First-principles data

r2SCAN+rVV10 run on a free-standing (011) film of 8 cation layers cut from polar orthorhombic (Pca21) Hf0.5Zr0.5O2, polar axis c, Hf and Zr in alternate planes, with 1 × (OH⁻ added on the positive face and H⁺ added on the negative face) per 37 Å² cell (remark: not checked against measurements; sensitive to the arrangement of H; the k-mesh can miss a band edge) finished: ionization potential E_vac − E_VBM at the positively polarized surface = 7.03 eV, ionisation energy at the polarisation's negative face = 5.78 eV, EA (positive polar face) = 3.05 eV, electron affinity (negative polarization face) = 1.80 eV, theoretical band gap Eg (counting any surface states) = 3.97 eV
r2SCAN+rVV10 run on unsupported (001) nanosheet comprising 2 cationic layers of orthorhombic Pca21-ZrO2, c-axis polarization, 27 Å² cell, 2 H2O added to each surface, 1 H⁺ relocated from the positively poled to the negatively poled surface (remark: not checked against measurements; sensitive to the arrangement of H; the k-mesh can miss a band edge) finished: ionization potential E_vac − E_VBM at the positively polarized surface = 6.12 eV, ionisation energy at the polarisation's negative face = 5.76 eV, EA (positive polar face) = 1.69 eV, electron affinity (negative polarization face) = 1.32 eV, theoretical band gap Eg (counting any surface states) = 4.43 eV